DFT results

diffusion of an interstitial Al atom along the Σ5[001](310) symmetric tilt GB in NiAl (CsCl structure); r2SCAN meta-GGA (remark: not checked against measurements); diffusion barrier along [001] 1.20 eV
zincblende GeSi, diffusion of interstitial P, an ordered alloy, path: the lowest for long-range travel, charge -1; HSE06 hybrid DFT (remark: not checked against measurements); diffusion energy barrier 0.70 eV
α-Al2O3 (space group R-3c), Ge migration by the interstitial mechanism, path: the lowest for long-range travel within one plane, charge 0; r2SCAN meta-GGA (remark: not checked against measurements); diffusion energy barrier 2.02 eV; ΔVm (> 0 if the migration barrier rises under compression) 5.8 Å³; rate of change of the diffusion barrier with equibiaxial tensile strain in the (001) plane -175 meV/%; minimum strain derivative of the migration barrier over orientations, uniaxial stress along [100] (tensile strain positive) -167 meV/%; highest change in migration barrier per unit tensile strain over all orientations, uniaxial stress along [100] 80 meV/%
monoclinic ZrO2 (space group P21/c), H migration by the interstitial mechanism, path: the lowest for long-range travel within one plane, charge -1; HSE06 hybrid DFT (remark: not checked against measurements); diffusion energy barrier 1.53 eV; ΔVm (> 0 if the migration barrier rises under compression) 0.4 Å³; rate of change of the diffusion barrier with equibiaxial tensile strain in the (001) plane 7 meV/%; strain derivative of the migration barrier for uniaxial stress along [100] (tensile strain positive) 30 meV/%
4H-carborundum, diffusion of interstitial Zr, path: the lowest for long-range travel within one plane, charge +4; r2SCAN meta-GGA (remark: not checked against measurements); diffusion energy barrier 1.86 eV; ΔVm (> 0 if the migration barrier rises under compression) -0.8 Å³; rate of change of the diffusion barrier with equibiaxial tensile strain in the (001) plane 75 meV/%; minimum strain derivative of the migration barrier over orientations, uniaxial stress along [100] (tensile strain positive) -15 meV/%; highest change in migration barrier per unit tensile strain over all orientations, uniaxial stress along [100] 61 meV/%
tetragonal rutile tin(IV) oxide, diffusion of interstitial Mn, path: the lowest for long-range travel along one line, charge +3; r2SCAN meta-GGA (remark: not checked against measurements); diffusion energy barrier 0.64 eV; ΔVm (> 0 if the migration barrier rises under compression) 1.7 Å³
HfO2 (space group Pca21), S migration by the vacancy mechanism, path: the lowest for long-range travel along one line, on O's site, paired with a vacancy of O, charge +2; HSE06 hybrid DFT (remark: not checked against measurements); diffusion energy barrier 1.65 eV
face-centered cubic iridium, diffusion of interstitial F, path: the lowest for long-range travel; r2SCAN meta-GGA; diffusion energy barrier 1.56 eV
Nb2N (niobium subnitride) (space group #162), Nb diffusion via vacancies, self-diffusion; RPBE on r²SCAN geometries (remark: not checked against measurements; activation energies built on it missed their lab check); migration barrier within the (001) plane 3.00 eV; upper-bound activation energy for migration in three dimensions 3.61 eV
β-gallium sesquioxide, diffusion of interstitial Zn, path: the lowest for long-range travel along one line, charge +2; r2SCAN meta-GGA (remark: an unconfirmed saddle; not checked against measurements); diffusion energy barrier 0.57 eV
Li_ad on Al/Li-terminated L1_2-Al3Li(111), top atoms shifted to the lowest form found in the cut's own cell; r2SCAN meta-GGA (remark: this method missed its lab check on pure metals' adatoms; this form of the face wouldn't be stable in equilibrium); diffusion barrier Em along [10-1] 0.30 eV; diffusion barrier Em perpendicular to [10-1] 0.30 eV
Al8Mo3 (space group C2/m), Mo on Al's site paired with one Al vacancy, cell with β = 101°; RPBE (remark: the same calculation in r2SCAN missed its lab check on diffusion in compounds; a lower path may exist); migration barrier along the a axis 2.31 eV; diffusion activation energy Q along the a axis, defect formation plus migration, stoichiometric composition at 300 °C 4.66 eV; activation energy for a-axis migration, measured from the lowest-lying metastable configuration on the path 1.86 eV; migration energy along the b axis 1.72 eV; Qb (formation plus migration), stoichiometric composition at 300 °C 4.06 eV; b-direction migration barrier Em (reference: lowest metastable intermediate on the path) 1.33 eV
Al adatom on Al-terminated θ-CuAl2(001), ideal cut, lowest-energy termination; r2SCAN meta-GGA (remark: this method missed its lab check on pure metals' adatoms); migration energy Em 0.37 eV; effective diffusion barrier, formation energy plus migration barrier, stoichiometric crystal at 300 °C 0.94 eV; migration barrier counted from the lowest metastable state on its path 0.06 eV
HfN (hafnium(III) nitride) (space group #225), diffusion of interstitial Mo; RPBE on r²SCAN geometries (remark: not checked against measurements); Em (3D) 1.39 eV; transition-state solution energy of Mo, highest saddle, vs. elemental bulk Mo 11.40 eV
Si adatom on the Si-terminated (021) surface of C49 ZrSi2, top atoms shifted to the lowest form found in the cut's own cell; DFT (PBEsol) (remark: the same calculation in r2SCAN missed its lab check on pure metals' adatoms; a lower path may exist; uses lower magnetic states in which it wasn't relaxed); diffusion barrier Em perpendicular to [100] 0.95 eV; diffusion activation energy Q = E_f + Em across [100], stoichiometric crystal at 300 °C 1.16 eV
RhSi (space group P213), Si vacancy; r2SCAN meta-GGA (remark: this method missed its lab check on diffusion in compounds); diffusion energy barrier 0.69 eV; activation enthalpy of diffusion, ΔHf + ΔHm, at stoichiometry and 300 °C 1.83 eV
NbSi2 (niobium disilicide) (space group #180), Nb self-interstitial; DFT (PBEsol) (remark: the same calculation in r2SCAN missed its lab check on diffusion in compounds; a lower path may exist); basal-plane migration energy 1.10 eV; Q⊥c (formation plus migration), stoichiometric crystal at 300 °C 6.98 eV
diffusion of the Ir vacancy in bulk CsCl-type IrAl; r2SCAN meta-GGA (remark: not checked against measurements); energy barrier for migration 4.77 eV
Rh_ad on fcc Rh(210), ideal cut; RPBE (remark: the same calculation in r2SCAN missed its lab check; this ideal face wouldn't be stable in equilibrium); diffusion barrier Em along [001] 1.25 eV; diffusion barrier Em perpendicular to [001] 1.25 eV
Ti5Si3 (space group P63/mcm), Si vacancy; DFT (PBEsol) (remark: the same calculation in r2SCAN missed its lab check on diffusion in compounds; a lower path may exist); basal-plane migration energy 4.03 eV; Q⊥c (formation plus migration), stoichiometric crystal at 300 °C 6.19 eV
HfZrO4 (hafnium zirconate) (space group #7), diffusion of interstitial Co, an ordered alloy, path: the lowest for long-range travel along one line, charge +3; HSE06 hybrid DFT (remark: a change of spin could lower the barrier; not checked against measurements); diffusion energy barrier 3.17 eV
missing calcium atom on the R-3m CaSi2(10-11) surface terminated by a mixed calcium–silicon layer, ideal cut, lowest-energy termination; RPBE (remark: the same calculation in r2SCAN missed its lab check on pure metals' adatoms; uses lower magnetic states in which it wasn't relaxed; this ideal face wouldn't be stable in equilibrium); diffusion barrier Em along [010] 0.53 eV; Ea of diffusion ∥ [010], formation energy included, stoichiometric crystal at 300 °C 0.85 eV
diffusion of the W self-interstitial along the (112)[1-10] symmetric tilt grain boundary in C11b WSi2; DFT (PBEsol) (remark: not checked against measurements; a path might leave an antisite behind; may depend on the cell's width); diffusion barrier along [11-1] 2.80 eV; lowest-direction migration energy relative to bulk 0.68 eV; migration barrier in the easiest direction minus the bulk's, plus the segregation energy -5.97 eV
TaN (tantalum(III) nitride) (space group #187), vacancy-mediated Ru diffusion, on N's site, paired with a vacancy of N; HSE06 on r²SCAN geometries (remark: not checked against measurements; a hybrid on so coarse a k-mesh is unreliable in a metal; activation energies built on it missed their lab check); migration barrier within the (001) plane 4.58 eV
W vacancy on Si-terminated W5Si3-type W5Si3(110), top atoms shifted to the lowest form found in the cut's own cell; DFT (PBEsol) (remark: the same calculation in r2SCAN missed its lab check on pure metals' adatoms); diffusion barrier Em along [001] 2.10 eV; Ea of diffusion ∥ [001], formation energy included, stoichiometric crystal at 300 °C 3.76 eV
diamond cubic Si (space group Fd-3m), Zn migration by the interstitial mechanism, path: the lowest for long-range travel, charge +2; DFT (PBEsol); diffusion energy barrier 0.39 eV
diffusion of the Co self-interstitial along the Σ11 (113)[1-10] symmetric tilt grain boundary in fluorite CoSi2; RPBE (remark: not checked against measurements; a path might leave an antisite behind; may depend on the cell's width); diffusion barrier along [33-2] 2.49 eV; lowest-direction migration energy relative to bulk -0.44 eV; migration barrier in the easiest direction minus the bulk's, plus the segregation energy -0.37 eV
diffusion of the interstitial Cu along the Σ13 (510)[001] symmetric tilt grain boundary in rock-salt TiN; DFT (PBEsol) (remark: not checked against measurements; a path might leave an antisite behind; may depend on the cell's width); diffusion barrier along [1-50] 6.49 eV; lowest-direction migration energy relative to bulk -0.69 eV; migration barrier in the easiest direction minus the bulk's, plus the segregation energy -8.09 eV
NiSi (nickel monosilicide) (space group #62), Si self-interstitial; DFT (PBEsol) (remark: the same calculation in r2SCAN missed its lab check on diffusion in compounds; its lowest form is Si on Ni's site plus Ni interstitial); migration barrier along the a axis 1.66 eV; diffusion activation energy Q along the a axis, defect formation plus migration, stoichiometric composition at 300 °C 4.54 eV; activation energy for a-axis migration, measured from the lowest-lying metastable configuration on the path 0.92 eV; migration energy along the b axis 1.12 eV; Qb (formation plus migration), stoichiometric composition at 300 °C 4.00 eV; b-direction migration barrier Em (reference: lowest metastable intermediate on the path) 0.38 eV
WC (tungsten monocarbide) (space group #187), diffusion of interstitial Si; r2SCAN meta-GGA (remark: not checked against measurements); migration barrier within the (001) plane 2.95 eV; upper-bound activation energy for migration in three dimensions 5.96 eV; transition-state solution energy of Si, highest saddle, vs. elemental bulk Si 8.50 eV
wurtzite aluminium nitride (space group #186), diffusion of N-site S via N vacancies, path: the lowest for long-range travel within one plane, charge +2; HSE06 hybrid DFT (remark: the pair may not be bound; not checked against measurements); diffusion energy barrier 4.76 eV
diffusion of the Al vacancy along the coincidence interface of NiAl(110) with Ru(0001), matched at 8:15 surface cells, rotated by 30°, Ru strained by -0.2% and -2.2%; RPBE (remark: the same calculation in r2SCAN missed its lab check; an idealized interface); diffusion barrier along [001] 1.39 eV; diffusion barrier along [1-10] 1.58 eV; lowest-direction migration energy relative to bulk -0.26 eV; migration barrier in the easiest direction minus the bulk's, plus the segregation energy -0.64 eV